When monoclinic Cu3TiO4 (C2/m, #12) is calculated with HSE06 hybrid DFT, the ε_∞ is 5.55, the refractive index n is 2.36, the double refraction is 0.318, the optical reflectivity at photon energies below E_g is 0.163 and the α_el is 13.7 Å³ per formula unit.

We ran r²SCAN+SOC on electron carriers in monoclinic La3AuO6 (P2/m, #10) and found that its thermopower S with 1e+18 carriers/cm³ at 300 K is -566 uV/K, its thermopower S with 1e+19 carriers/cm³ at 300 K is -369 uV/K, its thermopower S with 1e+20 carriers/cm³ at 300 K is -183 uV/K and its thermopower S with 1e+21 carriers/cm³ at 300 K is -52 uV/K.